{"compound": "gaseous MoMe(CO)3", "system": "name: tricarbonyl(methyl)molybdenum", "method": "binary-encounter-Bethe (BEB) theory on G0W0 levels//ωB97X-D3(BJ)", "remark": "not checked against measurements", "total electron-impact ionization cross section at 50 eV [Å²]": 17.1, "total electron-impact ionization cross section at 70 eV [Å²]": 18.4, "total electron-impact ionization cross section at 100 eV [Å²]": 18.2, "total electron-impact ionization cross section at 200 eV [Å²]": 15.0, "total electron-impact ionization cross section at 500 eV [Å²]": 9.04, "total electron-impact ionization cross section at 1000 eV [Å²]": 5.55}
{"compound": "interstitial H atom near the interface of a SiO₂ layer on Ge(001)", "system": "within amorphous SiO₂, 2.4 Å off interface 2, attached to 1 O in charge state q = +1, to 1 H in charge state q = -1", "method": "r2SCAN meta-GGA", "remark": "one site in one model; the defect moves or rebonds away from this site; its depth differs with its charge; the same calculation in HSE06 missed its lab check", "effective correlation energy U (charge 0) [eV]": -2.01}
{"compound": "thermal atomic layer deposition of Mo₅Si₃ from MoF₆, followed by SiH₄ and then H₂, on the Si-terminated Mo₅Si₃(110) surface", "system": "doses: 10 Pa for 2 s then 100 Pa for 10 s then 100 Pa for 10 s, with 5 s purges", "method": "a mean-field microkinetic model on optB88-vdW//rev-vdW-DF2 (worse than guessing on published processes)", "remark": "this model missed its lab check; some by-products' volatility is assumed; saturation is unsure, as dense layers rebuild the surface; self-limited growth, off the film's composition; the amount may depend on the film's assumed reach", "net Mo growth per cycle (300 °C) [atoms/nm²]": 5.4, "net Si growth per cycle (300 °C) [atoms/nm²]": 11, "net Mo growth per cycle (400 °C) [atoms/nm²]": 7.8, "net Si growth per cycle (400 °C) [atoms/nm²]": 16}
{"compound": "clean Si(001)-2×1 (4-dimer supercell)", "system": "neutral Al atom on Si's site, in-plane supercell area 1.18 nm²", "method": "rev-vdW-DF2//r2SCAN+rVV10", "remark": "r2SCAN+rVV10 missed its lab check; includes a rearrangement of the surface; may include the trapping of the dopant's carrier", "segregation energy from the ninth atomic layer to the second atomic layer (negative if favourable) [eV]": -0.49}
{"compound": "aqueous conversion of [Mn(NH3)6]³⁺ (octahedral, quintet) to [Mn(NH3)6]³⁺ (octahedral, triplet)", "method": "ωB97M-V/SMD//B3LYP-D4 with 12 explicit outer waters and a learned potential's vibrations", "remark": "not checked against measurements; unsure by about 10 kJ/mol", "standard Gibbs energy change at 25 °C [kJ/mol]": 20.0}
{"compound": "aqueous-phase oxidation of Ga(OH)₂(H₂O)-PH₂ (a model cluster for GaP) with Cl₂ at the Ga-P bond", "system": "explicit solvation by 3 extra waters, 1 molar etchant, oxidation in more than one elementary step", "method": "PBE0-D3(BJ)/SMD//B3LYP-D4", "remark": "this method missed its lab check; in ωB97M-V/SMD it lies below a neighboring minimum, so is no barrier from that side; includes the metal's uptake of water; the metal may hold too few waters", "Gibbs energy of the second transition state relative to the separated reactants (Ga-P breaks, 25 °C) [kJ/mol]": -213.5}
{"compound": "Al(111) (clean surface)", "system": "ordered monolayer of the carboxylic acid C12H22O2 (R-COOH → RCOO* + ½ H2, R = undec-10-enyl), 3.63 molecules/nm², 1 per cell", "method": "rev-vdW-DF2", "remark": "not checked against measurements", "work function of the uncoated surface [eV]": 4.30}
{"compound": "ceria (CeO₂)", "space_group": "Fm3̄m, #225", "system": "Sc on the Ce site, total spin moment of 1 μB in the 0 charge state and 0 μB in the -1 charge state", "method": "DD-r2SCAN + one-dimensional multiphonon theory with HSE06 coupling", "remark": "from an extrapolated curve; near or past the s-wave limit, so it only shows fast capture; such values missed their lab check badly, and real capture can be far faster", "direct multiphonon capture cross-section at 300 K (hole capture at charge -1) [cm²]": 7.1e-14}
{"compound": "gas-phase dissociation AsH2(hmds)⁻ (in loosely held pieces) → AsH2 + hmds⁻", "system": "hmds: bis(trimethylsilyl)amido", "method": "ωB97M-V//ωB97X-D3(BJ)", "remark": "not checked against measurements", "dissociation energy at 0 K [eV]": 0.41}
{"compound": "Pt(111)/w-AlN(0001)/Pt(111) capacitor in short circuit", "system": "8 cation planes thick, fcc Pt strained to fit the film, abrupt single-domain model, with 2/3 N added for each outermost cation at its top interface", "method": "r2SCAN+rVV10", "remark": "not checked against measurements; an electrode reconstructed; such voltages were far off in lab checks, mostly with the wrong sign", "built-in voltage (top electron barrier minus bottom, at zero displacement field) [V]": 0.01}
{"compound": "hexagonal MoC", "space_group": "P6̄m2, #187", "system": "interstitial Rh diffusion", "method": "optB86b-vdW on r2SCAN geometries", "remark": "not checked against measurements", "migration barrier (within the (001) plane) [eV]": 1.00, "upper bound on the migration barrier (in all three dimensions) [eV]": 2.92, "solution energy at the highest saddle (against bulk Rh) [eV]": 9.85, "energy of the true interstitial above the lowest form, where it takes a host atom's site [eV]": 0.38, "migration barrier as a true interstitial, never resting on a host atom's site [eV]": 2.53}
{"compound": "atomic I adsorbed on Ni/Si-terminated NiSi(111) precovered with 1.3 iPr-amd per nm²", "system": "1.54 nm² cell, iPr-amd: N,N'-diisopropylacetamidinate", "method": "RPBE//rev-vdW-DF2", "remark": "the same calculation in rev-vdW-DF2 missed its lab check on clean surfaces; the layer rearranges into a higher form than its reference, and a lower one may exist", "adsorption energy (negative if bound) [eV]": -1.71}